monoclinic HfO2(-111) hydroxylated to 2.3 bridged and 2.3 terminal OH groups/nm², O atom (bonded to C, and to Hf of the surface; accepting an H bond from O) of intact adsorbed 2,2,6,6-tetramethyl-3,5-heptanedione (enol), coverage 0.57 per nm²; PBEsol ΔSCF on r²SCAN+rVV10 geometries (remark: not checked against measurements; at best metastable, as a reacted form is lower); core-level O 1s binding-energy shift (relative to O bonded to C in gaseous Hthd): 0.31 eV
zircon-type ZrSiO4, H interstitial defect neighboring La replacing Zr (H(i)–La(Zr)), charge 0, atom: O with 1 Si at 1.60 Å, 1 Zr at 2.17 Å and 1 La at 2.30 Å, 2.3 Å from the defect; PBEsol ΔSCF on r²SCAN geometries (remark: such values missed their lab check); core-level O 1s binding-energy shift (relative to the perfect crystal): -0.37 eV
GaN(1-100)–SiO2 interface structure, O atom (bonded to 3 Si at 1.78 to 1.82 Å; 4.5 Å from the defect's centre; 5.6 Å into the amorphous SiO2 from the interface) at an O vacancy (charge +2; 4.3 Å into the amorphous SiO2 from the interface) in a stack; PBEsol ΔSCF on HSE06 geometries (remark: atoms' shifts narrowly missed their lab check; one small model of the interface; not converged with the cell's size); core-level O 1s binding-energy shift (relative to the same atom without the defect): 2.81 eV; initial-state part of the O 1s shift (relative to the same atom without the defect): 3.21 eV
nitrided SiO2 on Si0.75Ge0.25(110) biaxially strained to Si, O atom (bonded to 2 Si at 1.60 to 1.66 Å with an angle of 157°; 3.1 Å from the defect's centre; 0.7 Å into the amorphous SiO2 from the interface) at a Si dangling bond (backed by two Si and one Ge) (charge -1; 0.3 Å into the Si0.75Ge0.25 from the interface) in a stack; r²SCAN ΔSCF on HSE06 geometries (remark: atoms' shifts narrowly missed their lab check; one small model of the interface); core-level O 1s binding-energy shift (relative to the mean line inside the amorphous SiO2 without the defect): -1.47 eV